| Compound | Space group | System | Method | Remark | Result |
|---|---|---|---|---|---|
| HgPtF6 | R-3, #148 | +0.8% uniaxial strain along [0001] | DFT-r2SCAN | - | calculated bandgap energy 2.3 eV |
| HfPo | P63/mmc | - | PET-MAD-S 1.6 (machine-learned potential) | without LO-TO splitting | maximum zone-center phonon frequency (no LO-TO splitting) 133 cm-1 |
| Pd8Pt4TiZr3 | I4/mmm, #139 | - | DFT-PBEsol | - | calculated bandgap energy 0.0 eV |
| AlNi4Y2Ge3 | P-4m2, #115 | -1.5% uniaxial strain along [100] | DFT-PBEsol | - | near-Fermi-level density of states (DOS, window half-width ≈ 0.2 eV) 0.615 states/eV per atom; strain energy 1.504 meV per atom; applied uniaxial stress (σ > 0 for tension) -2.190 GPa |